the gas-phase dissociative electron attachment e⁻ + CrOF3 → CrF3 + O⁻ by PBE0-D3(BJ)//ωB97X-D3(BJ) (remark: not checked against measurements) => thermodynamic energy threshold E_thr at 0 K 2.11 eV
gas-phase dissociative ionization e⁻ + SiMe(NCO) → SiMe + NCO⁺ + 2 e⁻ by B2GP-PLYP-D3(BJ)//ωB97X-D3(BJ) (remark: not checked against measurements) => thermodynamic energy threshold E_thr at 0 K 16.62 eV
dissociative electron ionisation of an isolated AlF2Cl molecule giving neutral AlF2, Cl⁺ and 2 outgoing electrons by CCSD(T)//ωB97X-D3(BJ) (remark: not checked against measurements) => thermodynamic energy threshold E_thr at 0 K 17.90 eV
gas-phase dissociative electron attachment e⁻ + NbMe2 → NbMe + CH3⁻ by PBE0-D3(BJ)//ωB97X-D3(BJ) (remark: not checked against measurements) => thermodynamic energy threshold E_thr at 0 K 2.80 eV
gas-phase dissociative electron attachment e⁻ + SnH2Ph → SnH2⁻ + Ph by PBE0-D3(BJ)//ωB97X-D3(BJ) (remark: not checked against measurements) => thermodynamic energy threshold E_thr at 0 K 0.94 eV
dissociative electron ionisation of an isolated SiF(OH)3 molecule giving neutral Si(OH)3, F⁺ and 2 outgoing electrons by PBE0-D3(BJ)//ωB97X-D3(BJ) (remark: not checked against measurements) => thermodynamic energy threshold E_thr at 0 K 24.20 eV
the gas-phase ion-pair formation e⁻ + GaMe3(CO) → GaMe2(CO)⁺ + CH3⁻ + e⁻ by ωB97M-V//ωB97X-D3(BJ) (remark: not checked against measurements) => thermodynamic energy threshold E_thr at 0 K 8.82 eV
the gas-phase dissociative electron attachment e⁻ + HfCl2Br → HfCl2 + Br⁻ by CCSD(T)//ωB97X-D3(BJ) (remark: not checked against measurements; spin-contaminated) => thermodynamic energy threshold E_thr at 0 K 1.15 eV
the gas-phase dissociative ionization e⁻ + Zr(NMe2)(OH) → Zr(OH)⁺ + NMe2 + 2 e⁻ by CCSD(T)//ωB97X-D3(BJ) (remark: not checked against measurements; a ground state's spin is unsure) => thermodynamic energy threshold E_thr at 0 K 10.09 eV
gas-phase dissociative electron attachment e⁻ + Si(OtBu)2 → Si(OtBu)⁻ + OtBu by PBE0-D3(BJ)//ωB97X-D3(BJ) (remark: not checked against measurements) => thermodynamic energy threshold E_thr at 0 K 4.06 eV
the gas-phase dissociative electron attachment e⁻ + GeF(OH)2 → Ge(OH)2 + F⁻ by r²SCAN-D4//ωB97X-D3(BJ) (remark: not checked against measurements) => thermodynamic energy threshold E_thr at 0 K 0.01 eV
gas-phase dissociative electron attachment e⁻ + La(OMe) → La + OCH3⁻ by r²SCAN-D4//ωB97X-D3(BJ) (remark: not checked against measurements; an atom's spin-orbit lowering may be too small) => thermodynamic energy threshold E_thr at 0 K 3.27 eV